First-principles data

LiBr(110) (Fm-3m) deposited on MgH2(100) (P4_2/mnm), coincidence cell 3 | r2SCAN+rVV10 with HSE06 band edges | E_v(film) - E_v(substrate): -0.243 eV | E_c(film) - E_c(substrate): 1.01 eV
Pnma YScO3(001) on Fd-3m MgAl2O4(110) | r2SCAN+rVV10 with HSE06 band edges | E_v(film) - E_v(substrate): 0.527 eV | E_c(film) - E_c(substrate): -0.440 eV
CuMnAs(001) (P4/nmm)/TiP2S6(100) (Fdd2) stack | r2SCAN+rVV10 (remark: this method failed a lab check: work of separation) | W_sep: 1.61 J m-2
Sr3P4(110) (Fdd2)/Cu2ZnSiS4(010) (Pmn2_1) stack, coincidence cell 2 | r2SCAN+rVV10 | W_sep: 0.763 J m-2 | shortest film–substrate distance: 2.23 angstrom | interface dipole potential: -0.861 eV
NbSe2(0001) (P6_3/mmc)/Na2HgO2(110) (I4/mmm) | r2SCAN+rVV10 with HSE06 band edges (remark: this method failed a lab check: a barrier's change between two metals on one substrate) | Schottky barrier height for electrons: 1.95 eV | Schottky barrier height for holes: 0.839 eV
Pnma Sb2S3(100) on P21/c LaTaO4(001) | r2SCAN+rVV10 with HSE06 band edges | E_v(film) - E_v(substrate): 2.18 eV | E_c(film) - E_c(substrate): -1.03 eV
W(110) (Im-3m)/La2O3(110) (Ia-3) | r2SCAN+rVV10 with HSE06 band edges (remark: this method failed a lab check: a barrier's change between two metals on one substrate) | Schottky barrier height for electrons: 1.11 eV | Schottky barrier height for holes: 3.80 eV
GeF2(101) (P2_12_12_1)/BaAl2O4(0001) (P6_322) stack | r2SCAN+rVV10 | W_sep: 1.35 J m-2 | shortest film–substrate distance: 1.68 angstrom | interface dipole potential: 1.27 eV